Computed values

Compound, Symmetry, Method, C11 [GPa], C12 [GPa], C13 [GPa], C22 [GPa], C23 [GPa], C33 [GPa]
orthorhombic Ru6AlSi5, #71, r2SCAN, 425, 146, 248, 523, 146, 423
orthorhombic TaNb2Ru5, #55, r2SCAN, 448, 173, 199, 429, 191, 383